First-principles data

compound, space group, system, theory, remark, ⁹³Nb HFC principal value (smallest in magnitude) [MHz], intermediate-magnitude ⁹³Nb A-tensor eigenvalue [MHz], ⁹³Nb principal hyperfine coupling constant of largest magnitude [MHz], core-polarization contribution to the ⁹³Nb isotropic hyperfine coupling constant [MHz]
α-alumina, R-3c, "Nb_Al, charge -1, spin 3/2, about C3 symmetry, nucleus: Nb with 6 O at 2.11 to 2.16 Å, part of the defect and with the most spin", hybrid DFT (HSE06), "transition-metal guests' couplings missed their lab check; much of the isotropic part may be the PAW potential's error; the PAW potential put a test molecule's isotropic part far off; the orbital term is left out, and may be large", -252, -255, -255, -38.9
rutile tin dioxide, P42/mnm, "(Nb_Sn + V_Sn) complex, charge -2, spin 1/2, about C1 symmetry, nucleus: Nb with 6 O at 1.80 to 2.17 Å, part of the defect, 5.02 Å from the atom with the most spin", hybrid DFT (HSE06), transition-metal guests' couplings missed their lab check, 0.22, -0.23, -0.26, 0.01